Formula  Symmetry  Method  Magnetic moment [μ_B/atom]
Sc2Ge2O7  I-42d  r2SCAN meta-GGA  0.00